bare TiN(100), one impact of a neutral 25 eV Ar atom, incident along the normal, aimed at a point 0.1 Å from the highest Ti atom, on a line that passes 0.10 Å from Ti 0.2 Å below the top and 0.10 Å from N 2.2 Å below the top, slab at 0 K, at the moment of the greatest force on the projectile by r²SCAN+rVV10 on r²SCAN geometries (remark: not checked against measurements; one trajectory, not a mean) → system potential energy measured from that of the unperturbed target and the free projectile 15.59 eV
hydroxylated ($\bar{1}$11) surface of monoclinic ZrO$_2$ with 4.5 bridging OH groups per nm², N atom (in C7H10NZr; bonded to 2 C and Zr, and to Zr of the surface) of the adsorbed product of the step O-Zr(C5H5)(NMe2)2* → O-Zr(C5H5)(NMeCH2)* + HNMe2 (earlier: ZrCp(NMe2)3 binds at O-H and loses NMe2 as HNMe2), surface coverage 0.75 nm⁻² by r²SCAN ΔSCF on r²SCAN+rVV10 geometries (remark: its lab check passed, but had no case like this; the product may have lower forms) → BE(N 1s) relative to E$_{vac}$ of the surface prior to adsorption (single-line experimental calibration) 402.23 eV
rhombohedral LaAlO$_3$ (space group R$\bar{3}$c), Ge substitutional on Al, Δμ$_i$ = 0 for all elements, relative to the elemental phases by rev-vdW-DF2 with HSE06 band edges (remark: not checked against measurements) → formation energy with the Fermi level at midgap 4.09 eV, most stable charge state with the Fermi level at midgap 1 e
amorphous Hf$_2$Si$_2$O$_5$N$_2$ network, reaction Si-N + H2 → Si-H + H-N of one molecule with one Si-N bond, product state of a bond of 1.69 Å taken as typical, attacked Si having 2 O and 2 N neighbours, leaving N having 3 Si neighbours at 120° and 151° from the bond by r²SCAN+rVV10 (remark: a learned potential made the glass; other bonds change too; the attacked bond doesn't fully break) → separation between the Si under attack and the departing N 1.83 Å, Si–H distance (attacked atom to the molecule's attacking atom) 1.47 Å, interatomic distance between the reacting molecule's attacking H and the migrating H 2.41 Å, distance between the leaving N and the transferred H 1.03 Å
amorphous GaZnO_x (Ga/Zn = 1/2), Zn atom (bonded to 4 O at 1.91 to 2.15 Å), defect-free, melt-quenched sample 5 by r²SCAN with semicore states (remark: such values missed their lab check; a learned potential made the glass; the sign means little, as η is near 1) → C_Q (e²qQ/h) of ⁶⁷Zn 25.2 MHz
interstitial H near the orthorhombic Hf$_{0.5}$Zr$_{0.5}$O$_2$(100)/amorphous SiO$_2$ interface, at a depth of 6.2 Å inside orthorhombic Hf$_{0.5}$Zr$_{0.5}$O$_2$ measured from interface 2, with 1 O bond(s) in the +1 charge state and 1 Hf plus 1 Zr bonds in the -1 charge state by HISS (remark: one site in one model; a metastable level in HSE06; the H stays a proton, with its electrons on the stack's own atoms; its depth differs with its charge; the same calculation in HSE06 missed its lab check) → (+1/0) charge transition level above the VBM of orthorhombic Hf$_{0.5}$Zr$_{0.5}$O$_2$ 6.07 eV
amorphous In-Ga-Zn-O (In:Ga:Zn = 2:3:1), O atom (bonded to 2 In and 2 Ga; 3.18 Å from the defect) at an O vacancy (charge 0; the missing O was bonded to 2 In and 2 Ga; nearest metals In at 1.9 Å, Ga at 1.9 Å, Ga at 2.4 Å, In at 2.4 Å and In at 3.6 Å) by HSE06 on r²SCAN geometries (remark: such values missed their lab check; a learned potential made the glass; the sign means little, as η is near 1) → oxygen-17 quadrupolar coupling C_Q 2.60 MHz
Ge vacancy near the relaxed Si$_{0.25}$Ge$_{0.75}$(001)/SiO$_2$ interface, distance into Si$_{0.25}$Ge$_{0.75}$ from interface 2: 9.0 Å, first coordination shell of 3 Ge and 1 Si by HSE (remark: one site in one model; one charge is only metastable; a nearby site is lower; a lower state of another sort isn't counted; not converged with the cell's size; this method missed its lab check) → ε(+1/0) − E$_{VBM}$, Si$_{0.25}$Ge$_{0.75}$ -0.18 eV, distance below the Si$_{0.25}$Ge$_{0.75}$ CBM of the Fermi level at which charge states +1 and 0 have equal formation energy 1.01 eV, thermodynamic charge-state transition energy (+1/0) measured from the valence band top of amorphous SiO$_2$ 4.18 eV, (+1/0) charge transition level below the CBM of amorphous SiO$_2$ 3.29 eV
single Pt adatom on fully H-passivated 4H-SiC(0001), one H on every outermost Si atom by r²SCAN+rVV10 → nearest-neighbor H distance at the saddle point of the minimum-barrier hop 1.52 Å, h$_{TS}$ of the easiest hop (zero at the clean surface's outermost atom) 0.69 Å, net Bader charge at the saddle point of the lowest-energy hopping path -0.69 e, magnitude of the adatom's Hirshfeld magnetic moment (spin only) at the easiest hop's transition state 0.00 Bohr magnetons
reaction Ir(EtCp)(chd)* + O* → Ir(chd)* + cyclo[C(CH2CH3)(O)CHCHCHCH]* on Ir(211), chd: 1,3-cyclohexadiene by optB88-vdW//rev-vdW-DF2 (remark: this method puts whole depositions too far uphill; an adsorbate's ring lies on the surface, and has nearly left its metal) → reaction energy with each species adsorbed separately -0.48 eV
reactant complex for WCl$_5$ + Si(NH$_2$)(OSiH$_3$)$_3$ → W(NHSi(OSiH$_3$)$_3$)Cl$_4$ + HCl in the gas phase, doublet; second reactant: a molecular model of an amino group on oxide; surface modeled: silicon oxynitride by ωB97M-V//ωB97X-D3(BJ) (remark: not checked against measurements; strong spin-orbit coupling is left out) → enthalpy relative to the separated reactants at 298 K -117.0 kJ mol⁻¹
ZrN (space group Fm$\bar{3}$m), vacancy-mediated migration of K, on the Zr sublattice, in a pair with one Zr vacancy by r²SCAN → Bader atomic charge of potassium in the transition-state configuration 0.59 e, K magnetic moment at the saddle point 0 Bohr magnetons, relaxation volume at the saddle point 9.3 Å³, nearest potassium-nitrogen distance at the transition state 2.37 Å, nearest potassium-zirconium distance at the transition state 2.51 Å
m-HfO$_2$, Si substitutional on Hf paired with a C substitutional on O, on O bonded to 4 Hf at 2.20 Å on average, magnetization 1 μB per cell at charge -1 and 0 μB per cell at charge -2 by HSE (remark: one charge is never the lowest (negative U); such energies were too low in their lab check) → classical (Franck-Condon) emission energy for radiative electron capture at charge -1 1.26 eV, vertical electron photoionization energy of the defect in charge state -2 3.42 eV
Mo$_3$Al (space group Pm$\bar{3}$n), Ga substitutional on Al by r²SCAN → net Bader charge of gallium -0.33 e, local magnetic moment on Ga 0 Bohr magnetons, relaxation volume -0.3 Å³, shortest gallium-molybdenum distance 2.77 Å
aqueous [Ce(C$_2$H$_3$O$_2$)$_2$(OH)(H$_2$O)$_3$] complex, distorted dodecahedral, doublet, ligand bound by 4 carboxyl O; ligand, in any protonation state: acetate by B3LYP-D4/C-PCM with no outer waters → bond distance from cerium to the nearest carboxyl oxygen of the ligand 2.550 Å, longest bond distance between Ce and a carboxyl O of the ligand 2.634 Å, bond length R(Ce–OH) 2.265 Å, shortest Ce–OH2 bond length 2.618 Å, greatest cerium–oxygen bond length to an aqua ligand 2.635 Å
MgO (space group Fm$\bar{3}$m), N substitutional on O paired with a B substitutional on Mg, charge +1, spin 1/2, about Cs symmetry, nucleus: Mg with 5 O at 2.04 to 2.13 Å and 1 N at 2.25 Å, 2.25 Å from the atom with the most spin, mean of 2 alike by HSE (remark: this charge is never the stable one; the isotropic part lacks core polarization) → isotropic hyperfine constant a(²⁵Mg) 1.72 MHz, b(²⁵Mg) = (A∥ − a)/2 -0.66 MHz
gas-phase dissociative electron attachment e⁻ + SnCl2(NMe2) → SnCl(NMe2)⁻ + Cl by CCSD(T)//ωB97X-D3(BJ) (remark: not checked against measurements) → thermochemical threshold at 0 K 1.23 eV
amorphous In-Ga-Zn-O (In:Ga:Zn = 2:1:3), O atom (neighbours Zn at 1.90 Å (which has 4 O), Zn at 1.95 Å (4 O), Zn at 1.96 Å (4 O), In at 2.16 Å (6 O); 2.7 Å from the defect) at an O vacancy holding one H (charge -1; as H on metal; the missing O was bonded to 2 In, 1 Ga and 1 Zn; nearest metals In at 1.8 Å, In at 2.2 Å, Ga at 2.4 Å, Zn at 2.8 Å and Zn at 3.4 Å) by r²SCAN (remark: not checked against measurements; a learned potential made the glass; it may ionize in a larger cell; metals trap two of the electrons, and in HSE06 such forms are almost never as stable as charge +1; includes a lasting rearrangement of the glass; without the cell's charged background, about 0.2 eV higher per unit of positive charge; with the core hole its sign may differ) → initial-state O 1s binding energy relative to the average for oxygen in the defect-free film 0.10 eV, initial-state oxygen 1s core-electron binding energy minus that of the same atom without the defect -0.40 eV
2H-MoSe$_2$ (space group P6$_3$/mmc), Te substitutional on Se by HSE → only stable charge state 0.00 e
amorphous In-Ga-Zn-O (In:Ga:Zn = 1:2:1), O atom (of a hydroxyl; neighbours Ga at 1.88 Å (which has 5 O), Ga at 1.98 Å (5 O); H at 0.969 Å; 0.97 Å from the defect) at interstitial H (charge -1; as a hydroxyl; nearest metals Ga at 2.3 Å, Ga at 2.3 Å, Zn at 2.8 Å, Zn at 3.0 Å and In at 3.0 Å) by LAK on r²SCAN geometries (remark: such values missed their lab check; a learned potential made the glass; metals trap two of the electrons, and in HSE06 such forms are almost never as stable as charge +1; includes a lasting rearrangement of the glass; the sign means little, as η is near 1) → oxygen-17 quadrupolar coupling C_Q 6.51 MHz, η$_Q$ 0.98
amorphous GaZnO_x (Ga/Zn = 2/1), O atom (bonded to 2 Ga and 1 Zn; 3.77 Å from the defect) at an O vacancy (charge 0; the missing O was bonded to 2 Ga and 1 Zn; nearest metals Ga at 1.5 Å, Ga at 1.6 Å, Zn at 2.4 Å, Zn at 3.1 Å and Ga at 3.2 Å) by LAK on r²SCAN geometries (remark: such values missed their lab check; a learned potential made the glass) → oxygen-17 quadrupolar coupling C_Q 5.06 MHz
LiF(100) surface, ligand transfer F* + BBr3 → Br* + BFBr2, which hands Br to a top Li atom (originally bonded to 5 F), A = 1.18 nm² per surface cell by r²SCAN+rVV10 → new Br–Li bond length in the product 2.55 Å
diamond(111) surface whose top C atoms each carry one H, ordered monolayer of the alkene C10H20 (C-H* + R-CH=CH2 → C-CH2CH2R*, R = octyl) by BEEF-vdW on rev-vdW-DF2 geometries (remark: this kind of calculation missed its lab check) → packing density with the lowest energy per molecule among 3.65, 4.56 and 5.21 5.21 molecules/nm²
Si(100)-(2×1), with one F on each dimer atom, one impact of a neutral 5 eV F atom, incident along the normal, aimed at a point 0.1 Å from the highest Si atom, on a line that passes 0.59 Å from F 1.5 Å above the top and 0.10 Å from Si at the top, slab at 0 K, depths below the host's highest atom, negative above it by r²SCAN molecular dynamics (remark: one trajectory, not a mean) → distance between the projectile and the closest atom at time 80.2 fs 1.51 Å, distance between the projectile and the closest atom at time 101.6 fs 1.99 Å, distance between the projectile and the closest atom at time 169.9 fs 1.94 Å, distance between the projectile and the closest atom at time 264 fs 1.77 Å, distance between the projectile and the closest atom at time 276.6 fs 1.40 Å, distance between the projectile and the closest atom at time 349.1 fs 1.58 Å
wet chemical oxidation of the Si-Ge bond in SiGe (cluster model Si(OH)F$_2$-GeH$_3$) by aqueous H$_2$O$_2$, 3 extra explicit H2O, [etchant] = 1 M, multistep oxidation pathway by r²SCAN-D4/SMD//B3LYP-D4 (remark: this method missed its lab check; ωB97M-V's barriers for Ge and SiGe are far above those from measured etch rates) → Gibbs energy of activation at 25 °C taken as the largest increase from the reactants or any preceding minimum 28.9 kJ mol⁻¹, log₁₀(k$_{TST}$/s⁻¹) per bond (25 °C, [etchant] = 1 M) 7.7
zinc-blende GaAs, O substitutional on As paired with a N substitutional on As, charge 0, spin 1/2, about Cs symmetry, nucleus: As with 4 Ga at 2.44 to 2.55 Å, 2.55 Å from the atom with the most spin, mean of 2 alike by DD-PBE0 on HSE06 geometries (remark: this charge is never the stable one) → quadrupole coupling constant e²qQ/h of ⁷⁵As 29.4 MHz, N↑ − N↓ in the atom's Voronoi cell 0.071 electrons
reaction CO* → C* + O* on Si-terminated NbSi2(10-12) precovered with 11.7 O per nm², lateral cell area: 1.53 nm² by optB88-vdW//rev-vdW-DF2 (remark: the same calculation in rev-vdW-DF2 missed its lab check on clean surfaces' barriers; the layer has a lower arrangement that the search missed; the surface itself rearranges; may include a further rebuilding of the surface) → TS energy shift, covered minus clean surface, gas-referenced -0.60 eV
the second transition state in the aqueous cleavage of the Si-N bond of Si(OH)3-N(CH3)SiH3 (a cluster model of SiCN) by H3PO4, 3 further explicit waters, etchant at 1 mol/L, associative path; at this point: Si-N breaks by ωB97M-V/SMD//B3LYP-D4 (remark: a structure keeps a stray imaginary mode) → WBI(Si–N_leaving) 0.19, IAO net charge q(Si) of the central atom 1.89 e, intrinsic atomic orbital (IAO) charge of the departing nitrogen -0.82 e
clean diamond(001)-2×1, neutral N atom on C's site, 1.01 nm² cell by r²SCAN+rVV10 (remark: a carrier lies partly on the slab's underside; its electronic state is in doubt; the reference's carrier lies at the surface, so it depends on that one's depth) → average N–host bond length for N in the second atomic layer 1.54 Å, mean N–host bond length at a layer-3 site between the dimer rows 1.59 Å, mean N–host bond length in the fourth atomic layer (between the dimer rows) 1.60 Å, average length of the N–host bonds in the fourth atomic layer, directly beneath a dimer row 1.54 Å
amorphous InZnO_x (In/Zn = 1/5), O atom (bonded to 1 In and 3 Zn; to 2 In and 2 Zn without the defect; 2.61 Å from the defect) at interstitial H (charge -1; as H on metal; nearest metals In at 1.8 Å, Zn at 2.7 Å, In at 2.8 Å, Zn at 2.9 Å and Zn at 2.9 Å) by HSE06 on r²SCAN geometries (remark: such values missed their lab check; a learned potential made the glass; usually not the lowest form at this charge; includes a lasting rearrangement of the glass) → oxygen-17 quadrupolar coupling C_Q -3.57 MHz
hexagonal La$_2$O$_3$, Al substitutional on La paired with an Al substitutional on La, charge +1, spin 1/2, about C1 symmetry, nucleus: O with 5 La at 2.74 to 2.81 Å and 6 O at 2.96 to 3.14 Å, with the most spin by HSE → isotropic hyperfine interaction with the oxygen-17 nucleus -39.8 MHz, electron–nuclear dipolar coupling constant T for ¹⁷O (A∥ = A$_{iso}$ + 2T) -126 MHz, quadrupolar coupling constant χ of oxygen-17 -16.0 MHz, quadrupolar asymmetry parameter η$_Q$ 0.01, N↑ − N↓ in the atom's Voronoi cell 0.895 electrons, l = 0 projected spin population in the atom's PAW sphere 0.012 electrons
amorphous In-Ga-Zn-O (In:Ga:Zn = 3:2:1), O atom (bonded to 2 In and 1 Ga; to 2 In and 2 Ga without the defect; 3.47 Å from the defect) at an O vacancy (charge +2; the missing O was bonded to 1 In, 2 Ga and 1 Zn; nearest metals In at 2.3 Å, Zn at 2.4 Å, Ga at 2.6 Å, Ga at 2.7 Å and Ga at 3.1 Å) by LAK on r²SCAN geometries (remark: such values missed their lab check; a learned potential made the glass) → oxygen-17 quadrupolar coupling C_Q 3.94 MHz